Simulation summary

crystal, case, functional, smallest-magnitude principal value of the ¹⁴N hyperfine tensor [MHz], intermediate-magnitude principal value of the ¹⁴N hyperfine tensor [MHz], principal ¹⁴N hyperfine coupling constant of largest magnitude [MHz], core contribution to A_iso(¹⁴N) [MHz]
2H-AlN, "Zn_{Al} center, charge +1, spin 1, about Cs symmetry, nucleus: N with 3 Al at 1.86 to 1.91 Å and 1 Zn at 1.92 Å, 3.27 Å from the atom with the most spin, mean of 2 alike", HSE06, -0.61, -2.44, 9.80, -4.63
alpha-GaN, "Ag_{Ga} center, charge -1, spin 1/2, about C3v symmetry, nucleus: N with 3 Ga at 1.88 to 1.90 Å and 1 Ag at 2.20 Å, 3.53 Å from the atom with the most spin, mean of 3 alike", HSE06, 0.43, 0.51, 10.4, -3.17